| Crystal | Symmetry | Functional | States at the Fermi level [per eV per atom] |
|---|---|---|---|
| intermetallic BaIrAl2 | Cmcm | r2SCAN meta-GGA | 0.40 |
| Ba2Au3AlGe4 (barium gold aluminum germanide) | P-4m2 | r2SCAN meta-GGA | 0.35 |
| intermetallic Cu5AuZnGa2 | Cmc2_1 | r2SCAN meta-GGA | 0.27 |
| Ba2Sn2Bi | Cmmm | r2SCAN+rVV10 | 0.32 |
| Heusler PbPd2Y | Fm-3m | r2SCAN meta-GGA | 0.46 |
| Y2HfRh2 | P4/mbm | r2SCAN meta-GGA | 0.74 |
| Ba4MgIn2 | R-3m | r2SCAN meta-GGA | 1.00 |
| intermetallic CaYPt | P-62m | r2SCAN meta-GGA | 1.04 |
| Bi4PdSi2Ti8 | I-42m | r2SCAN meta-GGA | 0.74 |
| Fe3NiP2 (iron nickel phosphide) | Pmc2_1 | r2SCAN meta-GGA | 0.39 |
| intermetallic Ba8RhAg6 | R-3 | r2SCAN meta-GGA | 0.65 |
| Ti3CuC | Cmcm | r2SCAN meta-GGA | 0.57 |